Task: estimate the rev-vdW-DF2 result for atomic H adsorbed on Ir(211) precovered with 1.6 (EtCp) per nm² (1.82 nm² cell).
Answer: smallest bond length between H of the adsorbate and Ir of the surface 1.79 Å